DFT results

Formula	Space group	System	Method	Remark	Result	experiment
Si4GeC3	P-43m	neutral Si-on-Ge antisite defect (SiGe), 32-atom host supercell	PBE	-	average outward displacement of the defect's nearest neighbors -0.024 angstrom; maximum host-atom displacement Δr_max 0.024 angstrom	-
(10-10) FeBC surface	P63mc	d_slab = 7.1 Å	LDA	-	magnetic moment per atom 0.77 Bohr magnetons per atom	-
MnNi2 intermetallic	I4/mmm	(110) surface, d_slab = 9.3 Å	PBE	-	magnetic moment per atom 1.61 Bohr magnetons per atom	-
(110) antifluorite Na2Te surface	-	d_slab = 10.4 Å	LDA	-	calculated minimum direct band gap 1.981 eV	-
K	-	film with its surfaces parallel to the (0001) planes, ~8 Å thick, outermost K replaced by Cs	PBE+D3(BJ)	-	DOS near EF (about ±0.2 eV) 0.985 states/eV per atom	-
Sn3Ge2 (tin germanide)	Cm	neutral Sn monovacancy (VSn) (site 2 of 6), 30-atom host supercell	PBEsol	-	average outward displacement of the defect's nearest neighbors -0.628 angstrom; maximum host-atom displacement Δr_max 0.671 angstrom	-
InGaSe2	-	sheet, under +2% of biaxial strain in its plane	HSE06@PBE	-	calculated largest energy gap near the Fermi level 2.038 eV; calculated highest occupied to lowest unoccupied eigenvalue gap 2.038 eV	-
Ti	-	(11-20) film, about 9 Å thick	rSCAN	-	electron work function 3.33 eV	-
TaNbC2	R-3m	neutral Ta vacancy, 28-atom cell, from the pure elements	PBE	doubtful: it includes the strain energy of another functional's geometry	E_f 3.89 eV	-
(010) SnGeN2 surface	Ima2	d_slab = 11.7 Å	RPBE	-	E_vac − E_CBM 3.58 eV	-
clausthalite (PbSe)	-	(001) surface, d_slab = 12.2 Å	PW91	-	ionization potential 4.56 eV	-
InBP2	R3m	(11-20) surface, 7.2 Å film	PBEsol	-	ionization potential 5.05 eV	-
KF (potassium fluoride)	Fm-3m	(001) surface, d_slab = 5.3 Å	LDA	-	ionization potential 6.36 eV	KF (Fm-3m): ionisation energy 10.44 eV (photoelectric threshold)
RuNiAl2 intermetallic	P4/mmm	-	PBEsol	-	softest optical mode frequency at q = 0 (negative if unstable) 167.0 cm⁻¹	-
(11-20) L11 CoPt surface	R-3m	d_slab = 8.0 Å	LDA	-	electron work function 5.04 eV	-
Sn2GeSe6	-	nanosheet	r2SCAN	-	unit-cell parameter a 3.762 angstrom; unit cell dimension b 19.55 angstrom; average nearest-neighbour interatomic distance 2.634 angstrom; thickness t measured between outermost atomic centres 3.200 angstrom; mean bond length at the Se site for 3-fold coordination 2.667 angstrom	-